Calculated properties

Formula  Symmetry  System  experimental value  Theory  Remark  Ionization energy [eV]
tetragonal Al2GeS  I-42d  (110) face, 3.9 Å film  -  DFT-r2SCAN  -  5.35
HgS  Pmmn  (100) surface, 6.3 Å film  HgS (phase not stated): ionisation energy 5.9 eV (photoelectric threshold)  DFT-r2SCAN  -  6.03
hexagonal SrAuP  P6_3/mmc  (11-20) face, 8.6 Å film  -  sX-LDA  -  3.85
LaTaN2O  P21/m  (010) surface, 5.8 Å film  -  DFT-PBEsol  -  4.23
orthorhombic TiVO4  Pmma  (001) face, 9.4 Å film  -  HISS  -  7.25
orthorhombic Sr3In2P4  Pnnm  (001) face, 6.4 Å film  -  DFT-PBEsol  -  3.89
tetragonal Sr2Fe2OSe2F2  I4/mmm  (100) face, 4.0 Å film  -  DFT-PBEsol  -  4.29
trigonal Rb2NaMnH6  P-3m1  (11-20) face, 11.9 Å film  -  DFT-r2SCAN  -  1.91
SrTe2  I4/mcm  (100) surface, 3.5 Å film  -  mBEEF  -  4.99
orthorhombic BiAsS3  Pnma  (001) face, 19.5 Å film  -  DFT-PBEsol  -  5.36
rhombohedral Hf3TiSe8  R-3m  nanosheet, 1 layer  -  vdW-DF3-opt1  -  5.56
orthorhombic InAl2NP2  Imm2  (100) face, 9.4 Å film  -  DFT (LDA)  -  5.68
Mg2MnCl6  -  O(Cl) (next to 1 Mg and 2 Mn) in a sheet, 1 in 18  -  DFT-r2SCAN  doubtful  6.56
tetragonal Cs2PbCl2Br2  I4/mmm  (100) face, 5.6 Å film  -  DFT-PBEsol  -  5.50
MgHgBeS3  P3m1  (11-20) surface, 3.9 Å film  -  DFT-r2SCAN  -  6.17
InSb2S4F  -  Ge substituting for Sb (5-fold site) in a sheet, 1 in 8  -  HISS  doubtful  6.24
trigonal Li2ZrF6  -  (10-10) face, 12.9 Å film  -  DFT-PBEsol  -  8.79
triclinic InGaB2As4  P1  (010) face, 5.5 Å film  -  DFT-HSE06  -  5.47
tetragonal Sr2MgZnBi4  I-4m2  (100) face, 4.5 Å film  -  DFT-PBEsol  -  3.92
anatase TiO2  I4_1/amd  (110) face, 5.3 Å film  TiO2 (anatase, I41/amd): ionisation energy 7.3 eV (valence band maximum relative to vacuum)  DFT-r2SCAN  -  7.55
orthorhombic CaH2F4  Fddd  (010) face, 7.5 Å film  -  DFT (LDA)  -  8.70
tetragonal Al2SiSe  I-42d  (110) face, 8.0 Å film  -  DFT-r2SCAN  -  5.29
trigonal RbMgSbBr6  P312  (11-20) face, 14.1 Å film  -  PBEsol+D3  -  6.56
InGaSeTe  P3m1  sheet, 2 layers  -  TASK  doubtful  5.49